PBEsol predicts that Ho₅Pt₃ (P4/ncc) has a shear elastic modulus of 23 GPa and an E-modulus of 64 GPa.
r2SCAN predicts that Mg₂Zr₆N₉ (Cmc2₁) has a shear elastic modulus of 120 GPa and an E-modulus of 303 GPa.